Calculated properties

We ran LAK on r2SCAN geometries on a Ga atom (bonded to 4 O; 3.07 Å from the defect) at an O vacancy holding two H (charge +2; as one H on metal and a hydroxyl; the missing O was bonded to 2 In and 2 Zn; nearest metals In at 1.9 Å, Zn at 2.1 Å, Zn at 2.2 Å, Ga at 3.1 Å and In at 3.2 Å) in amorphous In-Ga-Zn oxide (In:Ga:Zn = 1:1:4) (remark: such values missed their lab check; a learned potential made the glass) and found that its ⁷¹Ga quadrupolar coupling constant C_Q is 13.8 MHz.
We ran r2SCAN+rVV10 on MeOH adsorbed on α-cristobalite SiO2(101) with 4.9 Cl per nm² (molecular adsorption, coverage 0.61 nm⁻²) and found that its E_def,surf is 0.06 eV, its adsorbate distortion energy is 0.00 eV, its adsorbate-slab interaction energy, excluding deformation energies is -0.46 eV, its nonlocal dispersion contribution to the adsorption energy is -0.18 eV, its ΔE_ZPE on adsorption is 0.04 eV and its highest normal-mode wavenumber of the adsorbate in the harmonic approximation is 3791 cm⁻¹.